Calculated properties

rhombohedral BiSbSe2Te (R3m) was studied in LDA, where its G_H equals 27.89 GPa, its Young's modulus (Voigt–Reuss–Hill average) equals 69.42 GPa, its C11 equals 95.40 GPa, its C12 equals 25.48 GPa, its C13 equals 30.34 GPa and its C33 equals 55.61 GPa.
Within PET-OMat-S (machine-learned potential), tetragonal InGa2P2Sb (I-4m2) is found to have a G_H of 33.33 GPa, a Young's modulus (Voigt–Reuss–Hill average) of 83.51 GPa, a C11 of 107.7 GPa, a C12 of 20.06 GPa, a C13 of 41.03 GPa and a C33 of 87.31 GPa.